{"formula": "Cu (111), bare", "case": "full inhibitor layer of methoxytrimethylsilane (bound by SiMe3(OMe) → SiC4H11O* + ½ H2), supercell area 1.48 nm², surface density 2.7 molecules per nm²", "xc": "r2SCAN+rVV10", "remark": "the full layer is bonded otherwise than a lone molecule; the full layer is unfavourable at 200 °C and 100 Pa; this layer may not form", "work function [eV]": 3.21}